Computed values

Calculations on In$_{2}$Al$_{2}$P$_{2}$BiSb in Pc (2 + 2 superlattice) with DFT-PBE yield a mean distance from Sb to its 4 nearest neighbours of 2.809 Å and a mean distance from Bi to its 4 nearest neighbours of 2.907 Å.